Simulation summary

r2SCAN+rVV10 predicts that MgSc2Pd3 (space group P4/mmm) has a density of states within about 0.2 eV of the Fermi level of 0.501 states/eV per atom.

r2SCAN meta-GGA gives the (001) RuGeSi surface (space group #129) (10.7 Å slab) (remark: doubtful) a density of states within about 0.2 eV of the Fermi level of 0.303 states/eV per atom.